Simulation summary

At the rev-vdW-DF2 level, WBr4* → WBr3* + Br* on the Si-terminated tetragonal WSi2(112) surface (remark: this method puts whole depositions too far uphill; the surface itself rearranges) shows an energy of reaction with all species adsorbed separately of -2.06 eV.

According to r2SCAN ΔSCF on r2SCAN+rVV10 geometries, a C atom (bonded to 3 H and C; one of 2 alike) of intact adsorbed acetone on bare Ru(0001) (coverage 0.99 per nm²) (remark: not checked against measurements) has a core-level C 1s binding-energy shift (relative to C bonded to 3 H and C in gaseous acetone, after adding the adsorbate-free surface's work function) of -1.67 eV, an initial-state part of the C 1s shift (relative to C bonded to 3 H and C in gaseous acetone, after adding the adsorbate-free surface's work function) of 0.96 eV and a final-state (screening) part of the C 1s shift (relative to C bonded to 3 H and C in gaseous acetone, after adding the adsorbate-free surface's work function) of -2.63 eV.

According to rev-vdW-DF2, adsorbed SiCl3 on tetragonal MoSi2(112) (Si termination, 12.1 O/nm² preadsorbed) (in-plane cell area 1.24 nm²) (remark: the surface itself rearranges; the layer rearranges into a lower form than its reference; may include a further rebuilding of the surface) has a nearest-neighbour distance from adsorbate Si to surface Si of 2.38 Å, a closest Cl(ads)–Si(surf) contact of 2.68 Å and a longest Cl-Si bond length in the adsorbate of 2.14 Å.

According to transition-state theory on rev-vdW-DF2//r2SCAN+rVV10, the reaction Mo(cht)(CO)3 → C10H7MoO3* + H* (by C-H scission, on the surface's metal atoms; Mo(cht)(CO)3 = tricarbonyl(cycloheptatriene)molybdenum) at a full inhibitor layer of butanethiol (bound by BuSH → C4H9S* + ½ H2; 5.6 per nm²) on clean TiN(100) (supercell area 1.78 nm², p_gas = 10 Pa) (remark: not checked against measurements; from a constrained structure, not a true saddle; its electronic state is in doubt; other bonds change too; the final products' energy is unknown; the inhibitors move aside, over an unknown barrier; the reference layer relaxed to a lower form; with estimated vibrations) has a log10(net TOF / s⁻¹) at 150 °C, without competing reactions of -84.3, a log10(net TOF / s⁻¹) at 250 °C, without competing reactions of -68.9 and a log10(net TOF / s⁻¹) at 350 °C, without competing reactions of -58.3.

At the r2SCAN+rVV10 level, the reaction O-H* + MoO2Cl2 → O-MoO2Cl* + HCl on amorphous WO3 with 4.1 × 10¹⁴ OH/cm² (model of W native oxide) (A = 1.46 nm² per cell) (remark: one patch of a glass that a learned potential made; other bonds change too) shows a lower limit of the transition-state imaginary frequency of 520 cm⁻¹ and a ZPE correction to the transition-state energy, relative to the separated reactants of -0.07 eV.

According to GGA-PBEsol, the [001]-oriented step edge on the (110) face of Ta (Im-3m) (no reconstruction, monolayer-high, from the (210) vicinal surface with 7.0 Å wide terraces) (remark: such dipoles came out smaller than the few measured ones) has a step dipole per period along the edge (positive values lower the work function) of 0.431 D.

At the scalar-relativistic r2SCAN level, an isolated system of one neutral molybdenum atom and one neutral cesium atom (state: lowest found, energy reference: free atoms) (remark: not checked against measurements) shows an interaction energy at a separation of 0.8 Å of 653.8 eV, an interaction energy at a separation of 0.9 Å of 418.4 eV, an interaction energy at a separation of 1 Å of 276.2 eV, an interaction energy at a separation of 1.1 Å of 184.6 eV, an interaction energy at a separation of 1.2 Å of 124.2 eV and an interaction energy at a separation of 1.3 Å of 84.37 eV.

At the RPBE//r2SCAN+rVV10 level, the ligand transfer F* + SiCl4 → Cl* + SiFCl3, which hands Cl to a top Hf atom (originally bonded to 5 F and 3 O) on fluorinated (-111)-oriented slab of monoclinic HfO2 with 18.3 × 10¹⁴ fluorine atoms per cm² (surface area of 1.31 nm² per cell) (remark: r2SCAN+rVV10 missed its lab check on barriers; the starting site has a lower form; the surface is metastable, as it has a lower form) shows an E(TS) − E(adsorbed state) of 1.64 eV, an energy of the transition state relative to the isolated reactants of 1.97 eV and a reverse barrier from the adsorbed products of 0.66 eV.